Calculated properties

r2SCAN+rVV10 predicts that W<sub>2</sub>Se<sub>3</sub>S [P-6m2] has a B<sub>0</sub> of 54 GPa.
DFT-r2SCAN gives ZrNb<sub>3</sub>Fe<sub>8</sub> [R3m] a B<sub>0</sub> of 160 GPa.
DFT-r2SCAN gives Mn<sub>3</sub>Ni<sub>2</sub>Si [Fd-3m] a B<sub>0</sub> of 136 GPa.
DFT-r2SCAN predicts that Ti<sub>3</sub>Mn<sub>4</sub>P<sub>4</sub> [Immm] has a B<sub>0</sub> of 128 GPa.
DFT-r2SCAN gives X2-Er<sub>2</sub>SiO<sub>5</sub> a B<sub>0</sub> of 101 GPa.
DFT-r2SCAN gives ScPt<sub>5</sub>Si [P4/mmm] a B<sub>0</sub> of 223 GPa.
DFT-r2SCAN gives BaRh2Al3 [Cmcm] a B<sub>0</sub> of 99 GPa.
DFT-r2SCAN predicts that Pt<sub>2</sub>SnGe [Pmmn] has a B<sub>0</sub> of 154 GPa.
DFT-r2SCAN predicts that Mg<sub>2</sub>B<sub>24</sub>C [P-4n2] has a B<sub>0</sub> of 215 GPa.
DFT-r2SCAN predicts that ZrPdZn<sub>2</sub> [Pmmn] has a B<sub>0</sub> of 125 GPa.
DFT-r2SCAN gives Y<sub>2</sub>AlSe [Cmcm] a B<sub>0</sub> of 74 GPa.
DFT-r2SCAN gives Sr<sub>3</sub>Pd<sub>4</sub>Ge<sub>2</sub> [C2/m] a B<sub>0</sub> of 56 GPa.
DFT-r2SCAN gives BaPdPtGa [R3m] a B<sub>0</sub> of 66 GPa.
DFT-r2SCAN predicts that Sc<sub>2</sub>Mn<sub>3</sub>Si [P6<sub>3</sub>/mmc] has a B<sub>0</sub> of 78 GPa.
DFT-r2SCAN gives Co<sub>8</sub>Si [I4/mmm] a B<sub>0</sub> of 203 GPa.
r2SCAN+rVV10 predicts that Sb2Se2S [R3m] has a B<sub>0</sub> of 36 GPa.